BaIrNiAs2 [I-4m2]
functional: SevenNet-0 (machine-learned potential)
elastic stiffness constant C44: 15.40 GPa
Voigt-Reuss-Hill Poisson ratio ν_VRH: 0.370
longitudinal wave velocity of the polycrystalline aggregate: 3.230 km/s
S-wave velocity of the polycrystalline material: 1.467 km/s
ΘD (elastic): 177.5 K

Ba2LaFeO6 [Fm-3m]
functional: BLYP
remark: not the ground state; without LO-TO splitting
maximum zone-center phonon frequency (no LO-TO splitting): 663 cm-1

AgCr2BiF8 [I422]
functional: PBEsol+DMFT
largest persistent d-electron local moment in the paramagnet: 3.925 μ_B
maximum instantaneous local moment of a d shell: 3.954 μ_B

ScAs3Se6 [R3m]
functional: rVV10
remark: without LO-TO splitting
maximum zone-center phonon frequency (no LO-TO splitting): 272 cm-1

BaMg2O3 [Immm], -2.25% biaxial strain in the (010) plane
functional: HSE06
calculated energy gap: 4.72 eV

Ba2AuCu [R3m]
functional: HSE06
remark: without LO-TO splitting
maximum zone-center phonon frequency (no LO-TO splitting): 125 cm-1

La2Br4ICl [Amm2], at 4 GPa
functional: PBEsol
atomic volume: 27.2 Å³/atom

Sn5S2Se2Te [R3m]
functional: HISS
calculated direct band gap: 0.481 eV

MgNiCuZn [F-43m]
functional: HSE06
calculated energy gap: 0.00 eV

AuGeSb [P213]
functional: r²SCAN
mass per unit volume: 9.735 g/cm³
average distance from each atom to its closest neighbor: 2.633 Å
lattice parameter along the a axis: 6.439 Å
average distance from the Ge site to its 4 nearest neighbors: 2.627 Å

NiAsTe [Pmn2_1]
functional: r2SCAN+rVV10
atomic volume: 19.2 Å³/atom

LaPdSn [P-6m2]
functional: HSE06
remark: without LO-TO splitting
maximum zone-center phonon frequency (no LO-TO splitting): 170 cm-1

LaAu2ZnSi [I-4m2]
functional: r²SCAN
ρ0 × λ (∥ c): 24.20 10⁻¹⁶ Ω m²

MoAlGe [P3_212], on the lattice of MoSiGe
functional: HSE06
density of electronic states g(E) within roughly 0.2 eV on either side of the Fermi level: 0.463 states/eV per atom

PdIn [Pm-3m], +1% biaxial strain in the (111) plane
functional: HSE06
calculated energy gap: 0.00 eV
experiment: unstrained PdIn (B2, Pm-3m): band gap 0 eV (a metal, no gap)

Pt2P3N [P2_1]
functional: r²SCAN
wavenumber of the lowest-lying optical phonon at the Brillouin zone centre (negative if imaginary): 116.1 cm-1